wolframite-type MgWO4 (P2/c), -2% biaxial strain in the (010) plane by r2SCAN => strain energy per atom 8.539 meV per atom, average in-plane normal stress (+ tensile, − compressive) -6.056 GPa